DFT results

With rev-vdW-DF2//r2SCAN+rVV10, we obtain for the reaction [C4H10O3Si]H* + HfCl4 → [C4H10O3Si]HfCl3* + HCl at a full inhibitor layer of butyltrihydroxysilane (bound by Si(nBu)(OH)3 + NH2* → SiC4H11O3* + NH3; 3.4 per nm²) on non-crystalline Si$_3$N$_4$ with 4.3 surface NH$_2$ and 4.3 surface NH per square nanometer (simulation cell cross-section 1.16 nm²) (remark: not checked against measurements; its edge-sharing tetrahedra may be unusually reactive; one patch of a glass that a learned potential made; the slab has a lower form) an energy of the separated products relative to the separated reactants of -0.40 eV. With RPBE//rev-vdW-DF2, we obtain for the reaction Ni(CH2CHCH2)(Cp)* → Ni(CH2CHCH)(Cp)* + H* on Ni/Si-terminated NiSi(111) (remark: this method puts whole depositions too far uphill) an energy change of the surface reaction, each species adsorbed on its own of -1.13 eV. Calculations on the reaction O-[C3H9Si]* + Ru(acac)3 → O-Ru(acac)2* + [C3H9Si]acac (Ru(acac)3 = tris(acetylacetonato)ruthenium) at a full inhibitor layer of (dimethylamino)trimethylsilane (bound by SiMe3(NMe2) + H* → SiC3H9* + C2H7N; 2.8 per nm²), less one molecule per cell, on non-crystalline SiO$_2$ with 4.1 surface OH groups per square nanometer (simulation cell cross-section 1.45 nm²) with rev-vdW-DF2//r2SCAN+rVV10 (remark: not checked against measurements; one patch of a glass that a learned potential made; the slab has a lower form) yield a ΔE, separated reactants → adsorbed products of 1.00 eV and an energy of the separated products relative to the separated reactants of 1.87 eV. With r2SCAN+rVV10, we obtain for the reaction [C6H5S]* + Ru(EtCp)2 → EtCp* + [C6H5S]Ru(EtCp) (Ru(EtCp)2 = bis(ethylcyclopentadienyl)ruthenium) at a full inhibitor layer of benzenethiol (bound by PhSH → C6H5S* + ½ H2; 5.4 per nm²), less one molecule per cell, on clean copper (111) surface (simulation cell cross-section 1.48 nm²) (remark: not checked against measurements; the separated products may be too high) an energy of the separated products relative to the separated reactants of 2.29 eV. With rev-vdW-DF2//r2SCAN+rVV10, we obtain for the reaction Si-H* + MoO2Cl2 → Si-MoO2Cl* + HCl (with one of its O inserted into a bond of the surface) on Si(100)-(2×1):H with one H per dimer atom (simulation cell cross-section 1.18 nm²) (remark: not checked against measurements; a structure isn't fully relaxed; other bonds change too) an energy of the separated products relative to the separated reactants of 0.90 eV and a desorption energy E$_{des}$ of the gas-phase product of 0.45 eV. Calculations on the reaction Si-N + HBr → Si-Br + H-N of one molecule with one Si-N bond in Si$_{36}$N$_{22}$C$_{28}$H$_{54}$ model of a-SiCN:H at 39 at% H (one bond selected for low product energy, r = 1.79 Å, CN(attacked Si) = 4 N, CN(leaving N) = 3 Si, angles to the bond at the leaving atom 112° and 127°) with r2SCAN on r2SCAN+rVV10 geometries (remark: the same calculation in r2SCAN+rVV10 missed its lab check on reaction energies; the glass is a bond-switching model) yield a ΔE$_r$ with respect to the isolated gas molecule and the empty glass host (exothermic if < 0) of -1.38 eV. With rev-vdW-DF2, we obtain for RuCl(CO)$_3$(ads) → RuCl(CO)$_2$(ads) + CO(ads) on RuAl(100) with Al termination (remark: this method puts whole depositions too far uphill) an energy change of the surface reaction, each species adsorbed on its own of 0.01 eV. With optB88-vdW//r2SCAN+rVV10, we obtain for the reaction O-H* + Mo(MeCp)(CO)2(NO) → O-Mo(CO)2(NO)* + MeCpH (Mo(MeCp)(CO)2(NO) = dicarbonyl(methylcyclopentadienyl)(nitrosyl)molybdenum) on Cu$_2$O(100) model of the Cu native oxide, with 5.6 bridging OH sites per nm² (simulation cell cross-section 1.43 nm²) (remark: not checked against measurements) a ΔE, separated reactants → adsorbed products of -0.12 eV, an energy of the separated products relative to the separated reactants of 0.51 eV and a desorption energy E$_{des}$ of the gas-phase product of 0.63 eV. With rev-vdW-DF2//r2SCAN+rVV10, we obtain for the reaction [C5H7O2]* + MoOCl4 → Cl* + [C5H7O2]MoOCl3* at a full inhibitor layer of acetylacetone (enol) (bound by Hacac + OH* → C5H7O2* + H2O; 3.6 per nm²) on non-crystalline Al$_2$O$_3$ with 7.2 surface OH groups per square nanometer (simulation cell cross-section 1.11 nm²) (remark: not checked against measurements; a product has no bond to the surface, and might desorb; one patch of a glass that a learned potential made; the slab has a lower form) a ΔE, separated reactants → adsorbed products of -1.11 eV. Calculations on the reaction Si-C + H2O → Si-OH + H-C of one molecule with one Si-C bond in amorphous SiBCN with 8 at.% H (Si$_{28}$B$_{24}$N$_{54}$C$_8$H$_{10}$ model) (one bond chosen as representative, 1.81 Å long, coordination 2 N + 2 C at the attacked Si and 2 B + 2 Si at the leaving C, angles to the bond at that C 81°, 104°, 132°) with r2SCAN+rVV10 (remark: this method missed its lab check on reaction energies; the glass is a bond-switching model; other bonds change too; this glass's gap and easiest reactions may be those of defects; the attacked bond doesn't fully break) yield a ΔE$_r$ with respect to the isolated gas molecule and the empty glass host (exothermic if < 0) of 2.16 eV. With r2SCAN+rVV10, we obtain for the etch step *WF3 + *F → WF4(g) (the W is an adatom, and takes F from the terrace) on W(110) whose terrace holds 3.5 F atoms per nm² (1.13 nm^2 surface supercell) (remark: not checked against measurements; a structure isn't fully relaxed) an overall reaction energy to the desorbed products of 5.25 eV and a desorption energy of the product molecule of 5.00 eV. With optB88-vdW//rev-vdW-DF2, we obtain for the reaction H2* + O* → OH* + H* on Mo/N-terminated β-Mo2N(001) (remark: not checked against measurements) an energy change of the surface reaction, each species adsorbed on its own of 0.07 eV. With optB88-vdW//rev-vdW-DF2, we obtain for the reaction CoCp(CO)2* + H* → Co(CO)2* + CpH* on Co(0001) (remark: this method puts whole depositions too far uphill) an energy change of the surface reaction, each species adsorbed on its own of 0.54 eV. With rev-vdW-DF2//r2SCAN+rVV10, we obtain for the reaction SiH2* → SiH* + H* (decomposition of an adsorbed fragment; the group's H moves to a surface Ge atom that is bonded to its site) bridging neighbouring atoms of two dimers in one row (Ge and Ge) on otherwise clean Ge(001)-2×1, strained by +1.5% in its plane (2.64 nm² cell) (remark: not checked against measurements) a reaction energy to the product at the most stable site found of -0.46 eV. Calculations on the reaction cyclo[CH2CH2CHCHCH]* → CpH* + H* on Co/Si-terminated CoSi2(110) with optB88-vdW//rev-vdW-DF2 (remark: not checked against measurements) yield an energy change of the surface reaction, each species adsorbed on its own of 0.02 eV. Calculations on the reaction MoHCp(CO)3* → MoHCp(CO)2* + CO* on Mo(110) with rev-vdW-DF2 (remark: this method puts whole depositions too far uphill) yield an energy change of the surface reaction, each species adsorbed on its own of -0.61 eV. With RPBE//rev-vdW-DF2, we obtain for SiH$_2$F(a) → SiH$_2$(a) + F(a) on the Rh(211) facet (remark: not checked against measurements; a bond is so stretched that an adsorbate may be little more than its pieces) an energy change of the surface reaction, each species adsorbed on its own of 0.63 eV. With r2SCAN+rVV10//rev-vdW-DF2, we obtain for Ni(CH$_2$CHCH$_2$)$_2$(a) → Ni(CH$_2$CHCH$_2$)(CH$_2$CHCH)(a) + H(a) on the Ni(111) facet (remark: this method puts whole depositions too far uphill) an energy change of the surface reaction, each species adsorbed on its own of -0.52 eV. Calculations on Ru(CH$_2$CHCH$_2$)$_2$(a) → Ru(CH$_2$CHCH$_2$)(CH$_2$CCH$_2$)(a) + H(a) on the Ru(0001) facet with optB88-vdW//rev-vdW-DF2 (remark: this method puts whole depositions too far uphill) yield an energy change of the surface reaction, each species adsorbed on its own of -0.32 eV. Calculations on the reaction [C4H10O3P]H* + Ru(EtCp)2 → [C4H10O3P]Ru(EtCp)* + EtCpH (Ru(EtCp)2 = bis(ethylcyclopentadienyl)ruthenium) at a full inhibitor layer of butylphosphonic acid (bound by BuPO3H2 + OH* → PC4H10O3* + H2O; 3.3 per nm²) on non-crystalline HfO$_2$ with 6.7 surface OH groups per square nanometer (simulation cell cross-section 1.19 nm²) with HSE06-D3(BJ)//r2SCAN+rVV10 (remark: not checked against measurements; one patch of a glass that a learned potential made) yield a ΔE, separated reactants → adsorbed products of 1.17 eV and an energy of the separated products relative to the separated reactants of 1.81 eV. Calculations on the reaction Al(N(CH3)2)* → Al* + N(CH3)2* on Al/Sc-terminated Al3Sc(111) with r2SCAN+rVV10//rev-vdW-DF2 (remark: this method puts whole depositions too far uphill) yield an energy change of the surface reaction, each species adsorbed on its own of 0.07 eV. Calculations on NO* dissociation to N* and O* on the Ir(111) surface with rev-vdW-DF2 (remark: not checked against measurements) yield an energy change of the surface reaction, each species adsorbed on its own of -1.04 eV. Calculations on the reaction La-O + HF → La-F + H-O of one molecule with one La-O bond in amorphous LaAlO3 (at one 2.53 Å bond picked for a low transition state, with the attacked La bonded to 6 O, and the leaving O to 1 Al and 3 La at angles of 96°, 98° and 174° to the bond) with PBE0-D3(BJ) on r2SCAN+rVV10 geometries (remark: the same calculation in r2SCAN+rVV10 missed its lab check on reaction energies; a learned potential made the glass; other bonds change too; the search is unsure in glasses with a metal; the molecule falls apart with no barrier; the attacked bond doesn't fully break) yield a ΔE$_r$ with respect to the isolated gas molecule and the empty glass host (exothermic if < 0) of -1.97 eV. With r2SCAN+rVV10//rev-vdW-DF2, we obtain for the reaction cyclo[CH2CH2CH2CH2CH]* → cyclo[CH2CH2CH2CHCH]* + H* on Al-terminated Al3Ta(110) (remark: not checked against measurements) an energy change of the surface reaction, each species adsorbed on its own of 0.81 eV.